r2SCAN predicts that Nb2CoSi2 (space group C2/m, #12) has a mean E_vac for a set of vacancies of 1.94 eV.
r2SCAN predicts that Hf4CdGaBi2N2 (space group P63/mmc) has a theoretical density of 11.38 g/cc, an E_coh of 5.20 eV per atom and a density of states at the Fermi energy of 0.316 per eV per atom.
HSE06 gives La3AuO4 (space group P4/mmm, #123) a calculated Eg^dir of 2.16 eV and a calculated energy gap including spin-orbit interaction of 1.52 eV.
r2SCAN gives Ti6PbC5 (space group P63/mmc, #194) a magnetic moment of 0.0 μ_B/atom.
r2SCAN+rVV10 predicts that YbTe (space group Fm-3m, #225) has a weighted surface energy γ̄ (Wulff shape) of 0.57 J m-2, a flatness of the equilibrium crystal shape of 1, a Wulff shape elongation of 1 and a formation energy E_f of 5 nm NPs of -1.681 eV per atom.
G0W0 with spin-orbit coupling predicts that ordered In0.5Al0.5N (space group Pna21, #33) has a calculated energy band gap of 3.1 eV. In the lab, In0.5Al0.5N (alloy, wurtzite, P63mc) shows an optical gap of 2.56 eV (film, sputtered on sapphire, degenerate n-type 10^20-10^21 cm-3, Burstein-Moss shifted).
r2SCAN+U predicts that LaBi7Fe6(BO3)14 (space group R-3, #148) has a magnetic moment of 0.0 μ_B/atom.
r2SCAN+rVV10 predicts that CsRbCd2Cl6 (space group Pmn21, #31) has a theoretical density of 3.90 g/cc, a formation energy ΔEcp relative to the most competing phases of 11 meV per atom and an E_coh of 3.03 eV per atom.
r2SCANh predicts that NaAcMg4Zn12N12 (space group R3, #146) has a mean atomic volume of 12 Å3/atom.
r2SCAN predicts that BiSc3(BO3)4 (space group R3, #146) has an ε∞ (r2SCAN) of 3.81.
r2SCAN predicts that the (100) surface of Zn4O(SeO4)3 (space group F-43c) has a specific surface energy of 0.5 J m-2.
r2SCAN gives Ti3C2As (space group P63/mmc, #194) a rigidity modulus of 99 GPa and an elastic modulus of 256 GPa.
band alignment (HSE06, as a correction to r2SCAN) gives Sr2PbBi2Si3O12(1-10) surface (space group P-1, #2) (against: InP) (remark: a learned potential puts a cut that couldn't be used 0.16 J/m² lower) a conduction-band discontinuity ΔEC with respect to InP (HSE06 hybrid functional) of 2.34 eV, a hole barrier height Φh from InP (HSE06) of 0.19 eV and a lower of the electron and hole barriers from InP (HSE06, most stable facet) of 0.19 eV.
r2SCAN+rVV10 predicts that Sr3Ca2As2Te2 (space group R-3m, #166) has a magnetic moment of 0.0 μ_B/atom.
r2SCAN+rVV10 gives Bi2Pd5Te6Br2(0001) surface (space group P-3m1, #164) a vacuum work function of 5.2 eV.
r2SCAN predicts that Sc2TaCO2(0001) surface (space group P63/mmc, #194) has a specific surface energy of 1.3 J m-2.
r2SCAN gives Al2SiC (space group R-3m, #166) a theoretical density of 3.10 g/cc, an E_coh of 4.83 eV per atom and a density of states at the Fermi energy of 0.144 per eV per atom.
r2SCAN predicts that SrBiAlTiO6 (space group R3, #146) has a magnetic moment of 0.0 μ_B/atom.
HSE06 gives K2Ra2BaO4 (space group C2/m) a calculated Eg^dir of 2.78 eV and a calculated energy gap including spin-orbit interaction of 2.26 eV.
r2SCAN gives LaRuGe (space group P21/c, #14) a mean atomic volume of 22 Å3/atom.
HSE06 (on a learned potential's structures, which DFT didn't relax again where its forces were small, with any size correction from that potential's own relaxations, and in HSE06's lattice) gives Be4B6O13 (space group I-43m) (ion: Cu, by: interstitial, directions: 1) a HSE06 diffusion barrier for interstitial copper along the most favourable path of 3.89 eV.
r2SCAN predicts that KBa3CaB3N6(10-11) surface (space group R-3m, #166) has a specific surface energy of 0.9 J m-2.
r2SCAN+rVV10 predicts that Rh3GeBi (space group P-6m2, #187) has a calculated energy band gap of 0.0 eV.
r2SCAN predicts that Ni2CuGe3 (space group Cmmm, #65) has a rigidity modulus of 53 GPa and an elastic modulus of 141 GPa.